Computed values

Task: estimate the AM05 result for the (112̄0) face of C₄Hf₂MoNb (No. 160) (4.8 Å film).
Answer: work function 3.58 eV

Task: estimate the r²SCAN+SOC result for the (112̄0) face of Al₃PtRu₄Ti₂ (No. 160) (4.3 Å film).
Answer: work function 4.69 eV

Q: What does DFT-PBEsol give for the (001) face of V (No. 227) (8.0 Å film)?
A: The work function is 3.60 eV.
As measured, V (Im-3m) has a work function of 4.1 eV (value at 0 K).

Task: estimate the WC result for the (010) face of La₂NiSn₄ (No. 38) (11.3 Å film).
Answer: work function 3.34 eV

Q: What does DFT-PBEsol give for the (112̄0) face of CoCu₂Ni (No. 160) (5.0 Å film)?
A: The work function is 4.52 eV.

Task: estimate the BEEF-vdW result for the (0001) face of TiZn₆ (No. 166) (6.9 Å film).
Answer: work function 4.21 eV

Q: What does DFT-PBEsol give for the (110) surface of In2SbTe (P4/mmm) (9.1 Å film) (remark: doubtful)?
A: The work function is 4.33 eV.

Task: estimate the DFT-HSE06 result for the (0001) face of Al₃Mg₃Zn (No. 176) (11.7 Å film).
Answer: work function 3.76 eV

Task: estimate the DFT-r2SCAN result for the (101̄0) face of Ni₅Si (No. 189) (3.7 Å film).
Answer: work function 4.20 eV

Q: What does HSE06+D3(BJ) give for a 2D form of ScSe₄Te (No. 12) (1 layer)?
A: The work function is 6.16 eV.

Q: What does HSEsol+SOC give for the (001) face of Au₂Cu (No. 139) (22.9 Å film) (remark: doubtful: the k-mesh, or the interpolation on it, may be too coarse)?
A: The work function is 5.11 eV.

Q: What does DFT-PBEsol give for the (110) face of Nb₅Ru (No. 123) (6.8 Å film)?
A: The work function is 4.54 eV.

Q: What does DFT (LDA) give for the (101̄0) face of GeSc₂Se (No. 166) (6.6 Å film)?
A: The work function is 4.02 eV.

Task: estimate the DFT-HSE06 result for the (110) face of GaMg₄Zn (No. 123) (6.9 Å film).
Answer: work function 3.88 eV

Task: estimate the r²SCAN+SOC result for the (100) face of MoTa (No. 12) (11.9 Å film).
Answer: work function 3.94 eV

Task: estimate the DFT-r2SCAN result for the (100) face of In₃MgY₄ (No. 139) (7.9 Å film).
Answer: work function 3.75 eV

Q: What does DFT-r2SCAN give for the (112̄0) face of Al₆CoCu₂Rh (No. 156) (8.1 Å film)?
A: The work function is 4.69 eV.

Task: estimate the MS-B86bl result for a slab model of the (101̄0) surface of PSe₂Y₃ (about 14 Å thick ({211} on the underlying cubic axes)).
Answer: work function 3.21 eV

Q: What does r²SCAN+rVV10 give for the (112̄0) face of Al₂CuHf₂Ni₃ (No. 156) (6.1 Å film)?
A: The work function is 4.63 eV.

Task: estimate the DFT-PBEsol result for the (001) surface of U2RhC2 (I4/mmm) (6.2 Å film).
Answer: work function 3.13 eV

Q: What does HSE12s give for V substituting for Ta (13-fold site) in a sheet of Ta2S (12.5% V) (remark: doubtful)?
A: The work function is 4.01 eV.

Task: estimate the PBEsol+SOC result for a slab model of the (0001) surface of Mo₂Ti₃ (about 9 Å thick ({111} on the underlying cubic axes), with V for the outermost Ti).
Answer: work function 4.24 eV

Task: estimate the DFT-r2SCAN result for the (110) face of MgPt₂Ta (No. 123) (6.1 Å film).
Answer: work function 4.39 eV

Q: What does DFT (LDA) give for the (110) face of Nb₂Ru₅Ti₃ (No. 123) (6.5 Å film)?
A: The work function is 4.44 eV.

Q: What does DFT-PBEsol give for As substituting for Se (next to 1 Nb and 2 Ti) in a sheet of Nb2TiSe6 (1 in 18)?
A: The work function is 5.03 eV.

Q: What does SOGGA give for the (100) surface of Zr2Co2Al (P4/mbm) (6.9 Å film)?
A: The work function is 3.53 eV.

Task: estimate the rev-vdW-DF2 result for the (112̄0) face of ordered Hf₀.₂₅Zr₀.₅Ti₀.₂₅N (No. 156) (6.2 Å film).
Answer: work function 3.83 eV

Task: estimate the DFT-r2SCAN result for the (001) face of Co₂Mn (No. 63) (3.9 Å film) (remark: doubtful).
Answer: work function 4.75 eV

Q: What does DFT-PBEsol give for the (10-10) surface of NiCuAl4 (P-3m1) (4.9 Å film)?
A: The work function is 4.41 eV.

Task: estimate the DFT-PBEsol result for the (100) face of CoGeV (No. 62) (11.9 Å film).
Answer: work function 4.12 eV

Task: estimate the DFT-r2SCAN result for the (010) face of ordered Hf₀.₅Zr₀.₅N (No. 59) (4.5 Å film).
Answer: work function 2.72 eV

Q: What does DFT-PBEsol give for the (110) face of Ag₂RhSr₄ (No. 12) (8.8 Å film)?
A: The work function is 2.51 eV.